Simulation summary

WMo2Tc (Fm-3m)
functional: r2SCAN
magnetic moment: 0.00 μB/atom

orthorhombic sodium vanadium trioxide (Ama2, No. 40)
functional: r2SCAN
density: 2.74 g/cc
cohesive energy: 5.27 eV per atom
expt.: NaVO3 (β, metamunirite, Pnma): density = 2.877 g/cm³ (synthetic, specific gravity)

tetragonal AgMg$_2$NaP (P4/nmm, No. 129)
functional: r2SCAN+rVV10
density: 3.49 g/cc
signed distance to the hull of all other phases (positive above): 112 meV atom⁻¹
cohesive energy: 2.72 eV per atom
density of states at the Fermi level: 0.30 per eV per atom

monoclinic O$_6$PSrV (P2$_1$/c, No. 14)
functional: r2SCAN
computed VBM–CBM gap: 2.78 eV